{"formula": "H/Si(110) with one H atop every surface Si atom", "case": "recoil ejection of SiH from the surface, kick 25° from the outward normal at a random open azimuth to the group SiH as a whole, which has 3 Si-Si bonds to the surface and whose Si lies 1.22 Å below the highest atom, 1.25 nm² cell at 0 K, one trajectory after a recoil of 11.61 eV", "xc": "r2SCAN molecular dynamics", "change in SiH height from 0 to 7.28 fs [Å]": 0.57, "change in SiH height from 0 to 13.63 fs [Å]": 1.02, "change in SiH height from 0 to 21.46 fs [Å]": 1.52, "change in SiH height from 0 to 30.11 fs [Å]": 2.00, "change in SiH height from 0 to 40.53 fs [Å]": 2.50, "change in SiH height from 0 to 53.05 fs [Å]": 3.03}